We ran PBE on Ta2VRu3 [P2/m, monoclinic] and found that its E_f is -0.28 eV atom⁻¹.

When Tl2ZnSiSe4 [I-42m, tetragonal] is calculated with r²SCAN+rVV10, the E_f is -0.61 eV atom⁻¹.

Experiment gives Rb2O3 (I-43d) a formation enthalpy of -1.09 eV/atom (298.15 K). We ran PBE on Rb2O3 [I-43d, cubic] and found that its E_f is -0.91 eV atom⁻¹.

We ran r2SCAN on Ti2VRu4Si [P4/mmm, tetragonal] and found that its E_f is -0.74 eV atom⁻¹.

When Sr2NiCrO5 [Ima2, orthorhombic] is calculated with r²SCAN+U, the E_f is -2.35 eV atom⁻¹.

We ran r²SCAN+rVV10 on TlAlBr4 [Pnna, orthorhombic] and found that its E_f is -1.21 eV atom⁻¹.

We ran HSE06 on LiBeN [P21/c, monoclinic] and found that its E_f is -0.92 eV atom⁻¹.

We ran r2SCAN on Li2MgTi3O8 [R3m, rhombohedral] and found that its E_f is -3.06 eV atom⁻¹.

We ran r²SCAN+U+rVV10 on K3NaFeCl6 [P-1] and found that its E_f is -1.86 eV atom⁻¹.

When LiNi3Si2O8 [R-3m, rhombohedral] is calculated with r²SCAN+U, the E_f is -2.10 eV atom⁻¹.

We ran r2SCAN on Mg3Au [P213, cubic] and found that its E_f is -0.34 eV atom⁻¹.

When ScCrFeSi2 [P42/mmc, tetragonal] is calculated with r2SCAN, the E_f is -0.48 eV atom⁻¹.

We ran PBE on SrGeB2O6 [P1, triclinic] and found that its E_f is -2.33 eV atom⁻¹.

We ran PBE on Sr2MoO5 [C2/m, monoclinic] and found that its E_f is -2.58 eV atom⁻¹.

We ran r²SCAN+D4 on PtGaI7 [P-1, triclinic] and found that its E_f is -0.31 eV atom⁻¹.

When CaBiO2Br [I4mm] is calculated with optB86b-vdW, the E_f is -2.06 eV atom⁻¹.